With PBE, we obtain for Ni2Ge (Pnma) a volume of 12.0 Å³/atom.

Calculations on PbTiO3 (R3m) (on the lattice of BaTiO3) with PBE yield a computed band gap of 2.59 eV.

Calculations on 1T-hafnium disulphide (P3̄m1, trigonal) (+1% uniaxial strain along [11-20]) with PBE+D3(BJ) yield an energy relative to the unstrained cell of 0.859 meV/atom and a uniaxial stress, positive in tension of 1.356 GPa.

Experimentally, YNbO4 (M fergusonite (monoclinic), C2/c) has a highest zone-centre phonon of 815 cm⁻¹ (powder, Raman-active modes only, Raman spectroscopy). Calculations on yttrium orthoniobate (YNbO₄) (Imm2, orthorhombic) with SevenNet-l3i5 (machine-learned potential) (remark: without LO-TO splitting) yield a highest zone-center phonon of 854 cm-1.

Calculations on C (Fd-3m) (-1.5% uniaxial strain along [110], other dimensions held) with GFN1-xTB (tight binding) yield an energy relative to the unstrained cell of 5.069 meV/atom and a uniaxial stress, positive in tension of -19.72 GPa.

Calculations on Cu2GaAlSe4 (I-4) (+3% uniaxial strain along [100]) with PBE yield an electron effective mass of 0.08 m_e.

Calculations on In₅N₈Y₃ (Cmm2, orthorhombic) (+2.4% biaxial strain in the (001) plane) with rVV10 yield a computed smallest direct gap of 0.892 eV.

With PBEsol, we obtain for BaCuO₅RuY (P4mm, tetragonal) (-0.8% biaxial strain in the (001) plane) (remark: doubtful) a magnetic moment of 0.03 μB/atom.

In experiments on unstrained InSe (γ, R3m), the band gap is 1.26 eV (single crystal, 300 K, direct). With B3LYP, we obtain for indium(II) selenide (InSe) (R3m, rhombohedral) (-0.75% biaxial strain in the (0001) plane) a computed band gap of 1.41 eV.

Calculations on Co3NiSi8 (Cmmm) (+1% biaxial strain in the (010) plane) with PBE yield a volume of 13.0 Å³/atom.

Calculations on GaN₃Y₂ (P3m1, trigonal) with HSE06 yield a computed band gap of 1.98 eV.

With LDA, we obtain for AgAuCl₆CsRb (F4̄3m, cubic) a density of states within about 0.2 eV of the Fermi level of 0.235 states/eV per atom.

With PBEsol, we obtain for Hf₂O₁₀Zr₃ (C2/m, monoclinic) (remark: doubtful) a hole mass (harmonic mean over directions) of 0.704 m_e.

Calculations on NiPdSi₂ (Pmc2₁, orthorhombic) (+1% biaxial strain in the (100) plane) with PBEsol yield a longest distance from Ni to its first shell of neighbours of 2.433 Å and a strain normal to the (100) plane of -1.371 %.

Calculations on C₂TaW (C2/m, monoclinic) (-2.25% biaxial strain in the (001) plane) with PBEsol yield a density of states within about 0.2 eV of the Fermi level of 0.357 states/eV per atom, an energy relative to the unstrained cell of 25.18 meV/atom and a mean in-plane stress, positive in tension of -17.02 GPa.

With AM05, we obtain for CdMgS₄Zn₂ (P3m1, trigonal) (-1.5% biaxial strain in the (0001) plane) a computed band gap of 1.66 eV.